crystal & space group & system & method & result \\
\hline
(11-20) YScCS surface & #160 & 5.3 Å film & r²SCAN & electron affinity χ 2.88 eV \\
CaIrGa$_6$ & #123 & - & SCAN+rVV10 & near-Fermi-level density of states (DOS, window half-width ≈ 0.4 eV) 0.320 states/eV per atom \\
VCo$_2$Si$_3$ & #160 & substitutional manganese on the cobalt site ($\mathrm{Mn_{Co}}$) (next to 5 Si and 3 V), 1 in 8 & MACE-MPA-0 (machine-learned potential) & ΔE$_{sub}$ 0.53 eV \\
NaIBr$_2$ & #194 & - & r2SCAN+D3(BJ) & m$_h$* (harmonic average over directions) 1.317 m0 \\
Ba$_2$ZnO$_3$ & #15 & substitutional germanium on the zinc site ($\mathrm{Ge_{Zn}}$), 1 in 4 & r²SCAN & unit-cell edge length a 5.853 Å; b lattice parameter 11.45 Å; c 12.71 Å; average distance from the dopant site to its 4 nearest neighbors 2.130 Å; ΔV$_{atom}$/V$_{atom}$ 1.826 % \\
(1 0 0) SrCo$_2$PAs surface & #107 & 3.8 Å film & GGA-PBEsol & average nearest-neighbour interatomic distance 2.345 Å; slab thickness between the outermost nuclei 3.750 Å; shortest interatomic contact 2.113 Å \\
(0 1 0) CoRhAs$_2$ surface & #11 & 7.0 Å film & r²SCAN & theoretical band gap E$_g$ 0.00 eV \\
niobium tetratelluride & #124 & - & r²SCAN & maximum zone-centre vibrational frequency of the computational cell 219.6 cm-1 \\